First-principles data

With BLYP, we obtain for PtCu2Ga (P4/mmm) an E_form of -0.24 eV atom⁻¹.
Calculations on monoclinic Ag2ZnGeS3Te (Cm) with DFT (PBEsol) yield a minimum optical phonon frequency ω_min at the Γ point (imaginary modes negative) of 43.14 1/cm.